DFT results

r²SCAN predicts that Zr incorporated on the Sc sublattice in rock-salt ScSe (substitution level 1/16) has a density of states within about 0.4 eV of the Fermi level of 0.636 states/eV per atom.
HSE06 gives Ni incorporated on the Pt sublattice in tetragonal Hf1 Pt1 Rh1 Zn1 in I-4m2, tetragonal (substitution level 1/8) a density of states within about 0.4 eV of the Fermi level of 0.240 states/eV per atom.
PBEsol gives Y incorporated on the Ba sublattice in orthorhombic Ba1 Co1 Si2 in Pmmn, orthorhombic (substitution level 1/8) a density of states within about 0.4 eV of the Fermi level of 0.533 states/eV per atom.
HISS predicts that In substituting for Ga (12-fold site) in Y7Ga3N2 in P2/m (1 in 6) has a density of states within about 0.4 eV of the Fermi level of 0.284 states/eV per atom.
r²SCAN gives a neutral Mo-on-Pt antisite (next to 4 Mg and 8 Pt) in tetragonal Mg1 Mo1 Pt6 in P4/mmm, tetragonal (32-atom simulation cell) a density of states within about 0.4 eV of the Fermi level of 0.773 states/eV per atom.
HISS predicts that 1T-PtSe2 in P-3m1 has a density of states within about 0.4 eV of the Fermi level of 0.085 states/eV per atom.
OFR2 gives Pt incorporated on the Pd sublattice in monoclinic Al8 Pd4 Sr1 in C2/m, monoclinic (substitution level 1/8) a density of states within about 0.4 eV of the Fermi level of 0.287 states/eV per atom.
GFN1-xTB (tight binding) gives rhombohedral Mo1 S3 Se1 Ti1 in R3m, rhombohedral (remark: doubtful: it relaxed to a cell whose proportions differ from the given one's by over 8%) a density of states within about 0.4 eV of the Fermi level of 0.603 states/eV per atom.
HISS gives a neutral Pd-site vacancy (site 3 of 4) in orthorhombic Mo1 Pd6 Ti1 in Pmm2, orthorhombic (32-atom simulation cell) a density of states within about 0.4 eV of the Fermi level of 0.455 states/eV per atom.
PBEsol gives Be incorporated on the Al sublattice (site 1 of 2) in D022 NbAl3 (6.67% Be substitution) a density of states within about 0.4 eV of the Fermi level of 0.239 states/eV per atom.
r²SCAN+rVV10 predicts that In substituting for Ta in TaCo2Al in Fm-3m (1 in 8) has a density of states within about 0.4 eV of the Fermi level of 0.246 states/eV per atom, a spin polarisation near the Fermi level of 87.24 %, a net spin moment of the cell of 14 μB and a largest spin moment on one atom of 1.143 μB.
PBEsol predicts that a neutral Cu-site vacancy (next to 10 Au and 2 Cu) in orthorhombic Au13 Cu3 in Amm2, orthorhombic (32-atom simulation cell) has a density of states within about 0.4 eV of the Fermi level of 0.289 states/eV per atom.
MS1 predicts that Al incorporated on the Ge sublattice in a sheet of Ge1 Sn1 Te3 (substitution level 1/6) (remark: doubtful: the average over energy may be far from the value at the Fermi level itself, and can even change the other way) has a density of states within about 0.4 eV of the Fermi level of 0.382 states/eV per atom.
PBEsol predicts that Cr incorporated on the Mn sublattice in tetragonal Cu1 Mn1 Zn6 in P4/mmm, tetragonal (substitution level 1/4) has a density of states within about 0.4 eV of the Fermi level of 0.390 states/eV per atom, a spin polarisation near the Fermi level of -19.42 % and a largest spin moment on one atom of 3.000 μB.
r²SCAN+rVV10 predicts that orthorhombic C2 Cr3 in Cmcm, orthorhombic has a density of states within about 0.4 eV of the Fermi level of 0.730 states/eV per atom.
PBEsol gives Ca incorporated on the Sn sublattice in rhombohedral Au5 Sn1 in R32, rhombohedral (substitution level 1/4) a density of states within about 0.4 eV of the Fermi level of 0.289 states/eV per atom.
optB88-vdW gives Co incorporated on the Si sublattice in hexagonal Nb5 Si3 in P6_3/mcm, hexagonal (substitution level 1/12) a density of states within about 0.4 eV of the Fermi level of 0.727 states/eV per atom.
LDA gives tetragonal Ga1 Ni1 Sc2 in P4/mmm, tetragonal a density of states within about 0.4 eV of the Fermi level of 0.666 states/eV per atom.
HSE06 gives a neutral Pt-on-Zr antisite in orthorhombic Ga2 Pt1 Zr1 in Pnma, orthorhombic (32-atom simulation cell) a density of states within about 0.4 eV of the Fermi level of 0.262 states/eV per atom.
TM predicts that P incorporated on the Si sublattice (site 7 of 7) in monoclinic C1 Si1 in Cm, monoclinic (7.14% P substitution) has a density of states within about 0.4 eV of the Fermi level of 0.114 states/eV per atom.
r²SCAN gives Ag substituting for Cu in MgCuO2 in Cmme (1 in 8) a density of states within about 0.4 eV of the Fermi level of 0.275 states/eV per atom.
PBEsol predicts that Cd incorporated on the In sublattice in hexagonal Cu1 In1 in P6_3/mmc, hexagonal (substitution level 1/12) (remark: doubtful) has a density of states within about 0.4 eV of the Fermi level of 0.362 states/eV per atom.
BLYP gives hexagonal Al1 Sr2 Zn3 in P-6m2, hexagonal a density of states within about 0.4 eV of the Fermi level of 0.675 states/eV per atom.
HSEsol predicts that monoclinic C2 O1 Ti3 in C2/m, monoclinic has a density of states within about 0.4 eV of the Fermi level of 0.248 states/eV per atom.